{"formula": "Cu₂MnGeS₄", "sg": "#31", "xc": "r²SCAN and PBEsol+U", "remark": "signs depend on the cell's orientation", "piezoelectric coefficient e15 [C m⁻²]": -0.04, "piezoelectric coefficient e24 [C m⁻²]": -0.07, "piezoelectric coefficient e31 [C m⁻²]": -0.14, "piezoelectric coefficient e32 [C m⁻²]": -0.13, "piezoelectric coefficient e33 [C m⁻²]": 0.23}
{"formula": "ordered Sn₀.₅Ge₀.₂₅Si₀.₂₅", "sg": "#122", "xc": "DFT-r2SCAN", "remark": "signs depend on the cell's orientation", "piezoelectric coefficient e14 [C m⁻²]": 0.03, "piezoelectric coefficient e36 [C m⁻²]": 0.03}
{"formula": "Ge(BF₄)₂", "sg": "#5", "xc": "r²SCAN+rVV10 and r²SCAN", "remark": "signs depend on the cell's orientation", "piezoelectric coefficient e14 [C m⁻²]": -0.20, "piezoelectric coefficient e16 [C m⁻²]": 0.60, "piezoelectric coefficient e21 [C m⁻²]": 0.34, "piezoelectric coefficient e22 [C m⁻²]": 0.10, "piezoelectric coefficient e23 [C m⁻²]": 0.38, "piezoelectric coefficient e25 [C m⁻²]": 0.00}
{"formula": "18H-carborundum", "xc": "DFT-r2SCAN", "remark": "signs depend on the cell's orientation", "piezoelectric coefficient e15 [C m⁻²]": 0.02, "piezoelectric coefficient e22 [C m⁻²]": 0.00, "piezoelectric coefficient e31 [C m⁻²]": -0.03, "piezoelectric coefficient e33 [C m⁻²]": 0.09}
{"formula": "ordered Mg₀.₅Hg₀.₅Se", "sg": "#8", "xc": "r²SCAN+rVV10 and r²SCAN", "remark": "signs depend on the cell's orientation", "piezoelectric coefficient e11 [C m⁻²]": -0.27, "piezoelectric coefficient e12 [C m⁻²]": 0.18, "piezoelectric coefficient e13 [C m⁻²]": 0.18, "piezoelectric coefficient e15 [C m⁻²]": -0.14, "piezoelectric coefficient e24 [C m⁻²]": 0.26, "piezoelectric coefficient e26 [C m⁻²]": 0.14}
{"formula": "Y₆MnSi₂S₁₄", "sg": "#143", "xc": "r²SCAN and PBEsol+U", "remark": "signs depend on the cell's orientation", "piezoelectric coefficient e11 [C m⁻²]": 0.00, "piezoelectric coefficient e14 [C m⁻²]": 0.05, "piezoelectric coefficient e15 [C m⁻²]": 0.24, "piezoelectric coefficient e22 [C m⁻²]": 0.00, "piezoelectric coefficient e31 [C m⁻²]": 0.47, "piezoelectric coefficient e33 [C m⁻²]": -1.90}
{"formula": "GeTa3(PO4)6", "sg": "R3", "xc": "PBEsol+U", "remark": "signs depend on the cell's orientation", "piezoelectric coefficient e11 [C m⁻²]": 0.02, "piezoelectric coefficient e14 [C m⁻²]": 0.02, "piezoelectric coefficient e15 [C m⁻²]": -0.20, "piezoelectric coefficient e22 [C m⁻²]": -0.06, "piezoelectric coefficient e31 [C m⁻²]": -0.02, "piezoelectric coefficient e33 [C m⁻²]": -0.02}
{"formula": "SrZnMnF₆", "sg": "#149", "xc": "r²SCAN+U and HSE06", "remark": "signs depend on the cell's orientation", "piezoelectric coefficient e14 [C m⁻²]": -0.02, "piezoelectric coefficient e22 [C m⁻²]": -0.07}